DFT results

DFT (r2SCAN) run on alpha-quartz SiO2 in P3221, As on O's site, charge -1, atom: O with 2 Si at 1.59 to 1.64 Å, 3.0 Å from the defect finished: O Bader charge q (ground state) = -1.63 e, Bader charge difference Δq of O (defective minus pristine crystal) = -0.01 e